First-principles data

α-cristobalite SiO2(101) with 4.9 single silanols per nm², band of the bend of OH bonded to Si (mixed with the Si-O stretch of OH bonded to Si; motion of the slab's own bonds; the lower in wavenumber of 2 such; one mode per cell) at the reacting site before the step Hf-O-H* + ZnEt2 → Hf-O-ZnEt* + C2H6 (earlier: HfCl4 binds at O-H and loses Cl as HCl, then H2O replaces the grafted group's Cl with OH, releasing HCl (three times)), 1.6 nm² cell; rev-vdW-DF2 (remark: such values missed their lab check in r2SCAN+rVV10); harmonic frequency ω 875 cm-1